- palladium indium selenide Pd₅InSe (#123): SG4 density of states within about 0.4 eV of the Fermi level 0.425 states/eV per atom
- Sr2CaPd3Sb4 (P-4m2), neutral Sb vacancy (site 2 of 3), 30-atom cell: hybrid DFT (HSE06) density of states within about 0.4 eV of the Fermi level 0.338 states/eV per atom
- Ta2W3MoN6 (P3m1), neutral Mo vacancy, 48-atom cell: hybrid DFT (HSE06) density of states within about 0.4 eV of the Fermi level 0.342 states/eV per atom
- Pt3Ag2 (P-3m1): DFT (r2SCAN) density of states within about 0.4 eV of the Fermi level 0.759 states/eV per atom
- Ni₅GeSi (#123), In_Ge, 1-in-4 replacement: DFT (r2SCAN) density of states within about 0.4 eV of the Fermi level 0.591 states/eV per atom
- intermetallic MoRu₅ (#38), W_Mo, 1-in-6 replacement: HSE12s density of states within about 0.4 eV of the Fermi level 0.673 states/eV per atom
- V₆Ge₂P (#157), v_Ge×, simulation box of 27 atoms: hybrid DFT (HSE06) density of states within about 0.4 eV of the Fermi level 0.487 states/eV per atom
- ordered Hf₀.₅Ti₂.₅NbN₄ (#139), Mo_Ti (site 1 of 2), 1-in-10 replacement: DFT (PBEsol) density of states within about 0.4 eV of the Fermi level 0.433 states/eV per atom
- Ti13Ni2 (P-1): DFT (r2SCAN) density of states within about 0.4 eV of the Fermi level 1.168 states/eV per atom
- Zr2Cu2P3 (P-1), neutral P-on-Cu antisite (4-fold site), 28-atom cell: DFT (r2SCAN) density of states within about 0.4 eV of the Fermi level 0.322 states/eV per atom
- alpha′-Ag₃In, Li_In, 1-in-8 replacement: vdW-DF3-opt2 density of states within about 0.4 eV of the Fermi level 0.291 states/eV per atom
- hafnium titanium niobium nitride HfTi₅NbN₇ (#44), Mo_Ti (site 5 of 5), 20% Mo-doped: DFT (PBEsol) density of states within about 0.4 eV of the Fermi level 0.420 states/eV per atom
- intermetallic Ru₃Rh (#187), Co_Rh (site 2 of 2), 11.1% Co-doped: r2SCAN+rVV10 density of states within about 0.4 eV of the Fermi level 0.888 states/eV per atom, spin polarisation near the Fermi level 1.25 %, largest spin moment on one atom 1.850 μB
- intermetallic Pt₆PdSn (#123), Si_Sn, 1-in-4 replacement: r2SCAN+SOC density of states within about 0.4 eV of the Fermi level 0.906 states/eV per atom
- intermetallic Zn₄Ag₃ (#139): DFT (r2SCAN) density of states within about 0.4 eV of the Fermi level 0.221 states/eV per atom
- intermetallic SrPtNiGa₂ (#129), Ni_Ga× (4-fold site), simulation box of 30 atoms: hybrid DFT (HSE06) density of states within about 0.4 eV of the Fermi level 0.408 states/eV per atom
- L12 Ni₃In, Ge_In, 25% Ge-doped: revTPSS density of states within about 0.4 eV of the Fermi level 0.881 states/eV per atom, spin polarisation near the Fermi level -29.35 %, net spin moment of the cell 2.585 μB, largest spin moment on one atom 0.232 μB
- BaRuRhP2 (I-4m2), neutral Ru vacancy, 25-atom cell: DFT (r2SCAN) density of states within about 0.4 eV of the Fermi level 0.399 states/eV per atom
- Ta2Si (I4/mcm), Ti substituting for Ta, 1 in 16: DFT (PBEsol) density of states within about 0.4 eV of the Fermi level 0.595 states/eV per atom
- ordered Ba₀.₅Ca₀.₅Au (#123), Zr_Ca, 1-in-8 replacement: MS-PBEl density of states within about 0.4 eV of the Fermi level 0.678 states/eV per atom
- CaRh6Ge3Sb (P-6m2), neutral Rh vacancy (11-fold site), 33-atom cell: r2SCAN+D3(BJ)-ATM+SOC density of states within about 0.4 eV of the Fermi level 0.389 states/eV per atom
- intermetallic BaPtPdIn₂ (#129), V_Pd×, simulation box of 30 atoms: DFT (PBEsol) density of states within about 0.4 eV of the Fermi level 0.566 states/eV per atom
- SnSTe (#109), Te_Sn×, simulation box of 24 atoms: hybrid DFT (HSE06) density of states within about 0.4 eV of the Fermi level 0.178 states/eV per atom
- niobium molybdenum sulfide NbMo₃S₈, two-dimensional crystal: GFN1-xTB (tight binding) density of states within about 0.4 eV of the Fermi level 0.530 states/eV per atom